Computed values

DFT-r2SCAN run on Sb3AlNAs3 in Cm, #8, (001) plane strained biaxially by +3% (remark: doubtful: it relaxed to a cell whose proportions differ from the given one's by over 8%) finished: calculated E_gap = 0.23 eV
DD-r2SCANH run on InGaBi2S2 in Cm finished: calculated E_gap = 1.05 eV
DFT-HSE06 run on Hf3CN in R3m, #160 finished: calculated E_gap = 0.00 eV
HSE06+D3(BJ) run on InGeS3 in C2/m, -1% biaxial strain in the (001) plane finished: calculated E_gap = 1.64 eV
DFT-HSE06 run on Hf2RuAl3 in R-3m, #166 finished: calculated E_gap = 0.00 eV
MN15 run on Fe2Al3Ga in C2, -0.5% biaxial strain in the (001) plane finished: calculated E_gap = 2.01 eV
N12 run on InGaSe2 in Pmn21 (remark: doubtful: it relaxed to a cell whose proportions differ from the given one's by over 8%) finished: calculated E_gap = 1.28 eV
DFT-r2SCAN run on Al2PSb in Pmc21, #26 finished: calculated E_gap = 1.17 eV